DFT results

| Formula | Symmetry | Case | Functional | Remark | Result |
|---|---|---|---|---|---|
| NaBeP | P4/nmm | - | HSE06 | - | volume per atom 15.7 Å³/atom |
| LaScAl4 | F-43m | Zr_Sc defect, 1-in-4 replacement | rMS-RPBEl | - | mean density of states in a window of roughly ±0.4 eV centred on EF 0.570 states/eV per atom |
| Sr2ZnAsBi | P21/m | neutral Zn_Bi defect, 30-atom cell, μi = μi(pure element) | MACE-MPA-0 (machine-learned potential) | - | formation enthalpy 1.71 eV |
| Au2Cu4Sn3Bi3 | P3m1 | Ag substituting for Au (next to 6 Bi and 2 Cu), 1 in 6 | PBEsol | - | mean density of states in a window of roughly ±0.4 eV centred on EF 0.410 states/eV per atom |
| CaScAuTe3 | P21/m | - | PBEsol | - | smallest interatomic separation 2.739 Å |
| Ir2CoAl4 | R-3m | - | SevenNet-l3i5 (machine-learned potential) | - | elastic stiffness constant C44 35.44 GPa; Voigt-Reuss-Hill Poisson ratio ν_VRH 0.385; isotropic aggregate VP 5.137 km/s; aggregate shear-wave velocity VS 2.225 km/s; ΘD (elastic) 305.6 K |
| SrV3O7 | Pmmn | Fe_V defect (10-fold site), doped with 16.7% iron | PBEsol+U+SOC | - | total spin moment per cell 9.001 μ_B; maximum local spin moment 4.085 μ_B; largest absolute orbital contribution to an atom's magnetic moment 0.022 μ_B |
| Na2HOBr(010) surface | P21/m | 5.6 Å thick film | HISS+SOC | - | conduction band minimum below the vacuum level 1.61 eV |
| LaIr3Ni2 | P6/mmm | Co_Ni defect, 1-in-12 replacement | r2SCAN | - | unit cell dimension a 5.286 Å; c-axis lattice parameter 4.025 Å; doped-site bond distance d_avg, averaged over the 6 nearest neighbours 2.521 Å; relative change in volume per atom 0.190 % |
| TiNi7 | Fm-3m | vanadium substituting for Ti, 1-in-4 replacement | r2SCAN | - | unit cell dimension a 7.042 Å; doped-site bond distance d_avg, averaged over the 12 nearest neighbours 2.462 Å; relative change in volume per atom -0.597 % |
| Ta2Nb4As3P3 | C2 | neutral As-on-Nb antisite (site 3 of 3), 36-atom cell | r2SCAN | doubtful: the moment doesn't fit the electron count, so bands are partly filled on this k-mesh | total spin moment per cell 0.666 μ_B; maximum local spin moment 0.151 μ_B |
| PtCu3(11-20) surface | R-3m | 5.3 Å thick film | r2SCAN | - | mean nearest-neighbor separation 2.471 Å; slab thickness between the outermost nuclei 4.069 Å; smallest interatomic separation 2.416 Å |
| SrPb2B3P3O15 | C2 | - | r2SCAN | doubtful | electron band mass 1.53 m0 |
| NbWMo2Se8 | Imm2 | neutral W-on-Se antisite (site 2 of 4), 24-atom cell | r²SCAN+rVV10 | - | mean density of states in a window of roughly ±0.4 eV centred on EF 0.416 states/eV per atom |
| In2SbBi(110) surface | I-42d | 4.7 Å thick film | SCAN | doubtful: it includes the strain energy of another functional's geometry | γ_surf 0.35 J/m² |
| InGaTe(11-20) surface | P3m1 | 4.2 Å thick film | r2SCAN | - | ionisation energy 4.41 eV |